Calculated properties

alumina, N hopping between interstitial positions, θ-phase, triply negative | RPA+ on HSE06's orbitals (remark: this method missed its lab check) | diffusion barrier along [0 1 0] 1.49 eV